Computed values

We ran DFT-r2SCAN on NiBe6 (R-3) and found that its modulus of elasticity in shear is 63 GPa and its Young's modulus (Y) is 164 GPa.